[PBEsol on HSE06 geometries] diamond-cubic germanium, Mn interstitial (Mnᵢ), at the measured lattice, charge +2, spin 5/2, about Td symmetry, nucleus: Ge with 4 Ge at 2.44 to 2.45 Å, 4.71 Å from the atom with the most spin, mean of 12 alike (remark: the isotropic part lacks core polarization): isotropic hyperfine coupling A_iso of the ⁷³Ge nucleus = -0.92 MHz, anisotropic ⁷³Ge hyperfine coupling constant b (A∥ = a + 2b) = -0.08 MHz
[rev-vdW-DF2] bare Ru(0001), band of the symmetric Ru-Si stretch of SiH bonded to three Ru (one mode per cell) at the reacting site after the step SiH3(NiPr2) → SiH3* + NiPr2*, 1.0 nm² cell (remark: not checked against measurements; the product may have lower forms): infrared intensity per cell for polarization perpendicular to the surface = 1.3 km/mol
[PBE0-D3(BJ)/SMD//B3LYP-D4 with no outer waters] equilibrium [Fe(C₃H₂O₄)₂(H₂O)₂]⁻ + C₃H₂O₄²⁻ ⇌ [Fe(C₃H₂O₄)₃]³⁻ + 2 H₂O in aqueous solution, ligand, in any protonation state: malonate (remark: the same calculation in ωB97M-V/SMD missed its lab check; the method's mean absolute error on like measurements is 10.0 log units): common logarithm of the equilibrium binding constant at 25 °C = 12.6
[r²SCAN] InGaZnO₄ (amorphous, low density, 5.24 g/cm³), H atom (neighbours Zn at 1.68 Å (which has 3 O), Ga at 1.69 Å (4 O); nearest O at 2.33 and 2.41 Å) at an O vacancy with one H 2.5 Å away (charge 0; as H on metal; the missing O was bonded to 1 In, 1 Ga and 1 Zn; the metals nearest to the vacant site are In at 2.0 Å, Zn at 2.2 Å, In at 2.6 Å, Ga at 3.1 Å and Zn at 3.1 Å) (remark: a learned potential made the glass; this form is never the stable one in HSE06): s-orbital spin population in the atom's PAW sphere = 0.010 electrons
[HSE06 on r²SCAN geometries] non-crystalline In–Ga–Zn oxide with [In]:[Ga]:[Zn] = 1:4:1, O atom (bonded to 1 In and 3 Ga; 2.41 Å from the defect) at interstitial H (charge -1; as H on metal; nearest metals Ga at 1.6 Å, Ga at 1.6 Å, Ga at 2.5 Å, Ga at 3.1 Å and Ga at 3.3 Å) (remark: such values missed their lab check; a learned potential made the glass; usually not the lowest form at this charge; includes a lasting rearrangement of the glass): ¹⁷O quadrupolar coupling constant C_Q = -4.05 MHz
[HSE06 + one-dimensional multiphonon theory] θ-Al2O3 (C2/m), N on O's site, on the O site with 3 Al neighbours at a mean 1.79 Å, net spin 1 μB at charge 0 and 0 μB at charge -1, in a metastable form at charge -1 (remark: depends on where the coupling is taken; such values missed their lab check badly, and real capture can be far faster): direct multiphonon electron capture cross-section at 300 K, charge state 0 = 9e-22 cm², direct multiphonon electron capture cross-section at 150 K, charge state 0 = 5.6e-22 cm², direct multiphonon electron capture cross-section at 450 K, charge state 0 = 2.8e-21 cm², C_n (300 K, direct multiphonon capture, defect charge q = 0 before capture) = 1.7e-14 cm³/s, activation energy of the electron capture cross-section near 300 K, charge state 0 = 0.05 eV
[r²SCAN] bare anatase TiO2(001), recoil ejection of O from the surface, 1.28 nm² slab at 0 K, O launched along the outward normal from 0.01 Å below the top atom, 2 bonds to substrate Ti (remark: not checked against measurements): unrelaxed binding energy of O (cost of removal as a neutral atom, all atoms fixed) = 8.67 eV
[HSE06 ΔSCF] epitaxial Al₀.₂₅Ga₀.₇₅N on GaN(0001) with no misfit strain relaxation, Ga atom (bonded to 3 N at 1.86 to 1.87 Å; 2.4 Å from the defect's centre; 0.8 Å into the Al0.25Ga0.75N from the interface at the N face (000-1) of GaN) at an N vacancy (charge +3; 1.6 Å into the Al0.25Ga0.75N from the interface at the N face (000-1) of GaN) in a stack (remark: atoms' shifts narrowly missed their lab check; one small model of the interface; the alloy is an ordered stand-in): Ga 2p core-level shift (CLS) referenced to the same atom in the defect-free cell = 1.93 eV
[harmonic transition-state theory on r²SCAN+rVV10//rev-vdW-DF2] Si₂H₆* → SiH₃SiH₂* + H* over Si-terminated CoSi₂(111) in the presence of 3.4 acetylacetonate (acac) per nm², 1.49 nm² cell, acac: acetylacetonate (remark: the same calculation in rev-vdW-DF2 missed its lab check on clean surfaces' barriers; the layer has a lower arrangement that the search missed; the surface itself rearranges; the layer rearranges into a higher form than its reference, and a lower one may exist): log10 k_fwd (s⁻¹) at 200 °C = 12.5, log10 k_fwd (s⁻¹) at 300 °C = 12.1, log10 k_fwd (s⁻¹) at 400 °C = 11.9, log10 of the reactive sticking probability at 300 °C, assuming no blocking by the layer = -0.8
[r²SCAN] (2×1)-reconstructed Si(100) surface with one H per dimer atom, to which 1.7 HCl per nm² are then added, recoil ejection of H from the surface, 1.18 nm² slab at 0 K, H launched along the outward normal from 0.56 Å below the top atom, 1 bond to substrate Si: d(H–Si) for the bond to the surface before the kick = 1.49 Å, Bader charge on the kicked H atom before the kick = -0.60 e
[r²SCAN ΔSCF on r²SCAN+rVV10 geometries] amorphous HfO₂ with a surface OH density of 6.7 nm⁻², F atom (bonded to Ti; accepting an H bond from O; one of 3 alike) of intact adsorbed TiF4, surface coverage 0.84 nm⁻² (remark: its lab check passed, but had no case like this; one small patch, and a learned potential made the glass; partly dissociated, with a bond stretched by over 18%; a bond of the surface opens): F 1s BE (vs. E_vac of the adsorbate-free surface, one-point calibration to experiment) = 689.46 eV
[HSE06 on r²SCAN+rVV10 geometries] parallel two-layer stack with HfSe₂ (AbC) below and MgBr₂ (AbC) above, stacking listed bottom to top, anions in uppercase, layers strained to a common in-plane lattice constant (remark: not checked against measurements): energy of the valence band top at the Gamma point measured from the vacuum level above = -6.087 eV, wavefunction weight on layer 1 from the bottom at the valence band edge E_v = 100 %, wavefunction weight on layer 2 from the bottom at the valence band edge E_v = 0.00 %, E_CBM at M w.r.t. the vacuum above the top surface = -4.707 eV, layer 1 contribution to the CBM (layers counted from the bottom) = 100 %, layer 2 contribution to the CBM (layers counted from the bottom) = 0.00 %